First-principles data

[transition-state theory on HSE06-D3(BJ)//r2SCAN+rVV10] Co native oxide surface model: wurtzite CoO(0001), 5.7 OH/nm², all bridging, reaction Ru(PhEt)(Et-chd) → Ru(PhEt)* + Et-chd (Ru(PhEt)(Et-chd) = (1-ethyl-1,4-cyclohexadiene)(ethylbenzene)ruthenium), 1.40 nm² periodic slab, gas held at 10 Pa (remark: r2SCAN+rVV10 missed its lab check on sticking probabilities; a lower path may exist; crowded by its periodic images): lg(r_net / s⁻¹) per site, competing pathways excluded, T = 150 °C = -6.9, lg(r_net / s⁻¹) per site, competing pathways excluded, T = 250 °C = -5.8, lg(r_net / s⁻¹) per site, competing pathways excluded, T = 350 °C = -5.0, lg(r_net / s⁻¹) per site, competing pathways excluded, T = 450 °C = -4.4